Calculated properties

* SnCl4 adsorbed on fluorinated monoclinic HfO2(-111), with 18.3 F per nm², coverage 0.76 per nm², intact: r²SCAN+rVV10 (remark: the surface is metastable, as it has a lower form) closest-contact distance between adsorbate Cl and surface Hf atoms not bonded to each other 3.69 Å, largest-magnitude change in Sn-Cl bond length on adsorption (signed) 0.022 Å